Calculated properties

At the r2SCAN+rVV10 level, a top Mn atom (originally bonded to 5 Cl) carrying 1 acnac (the surface has 1 Cl fewer; acnac = 4-iminopent-2-en-2-olate) on (101̄4) MnCl₂ surface (periodic surface cell, 1.58 nm² in area) shows a q_Bader(Mn) of 1.46 e, a Σq_Bader over the ligands of -0.68 e, a displacement of the Mn atom toward the vacuum of 0.42 angstrom, a smallest bond length linking the manganese atom to the surface of 2.50 angstrom and a number of bonds still linking the Mn atom to the surface of 4.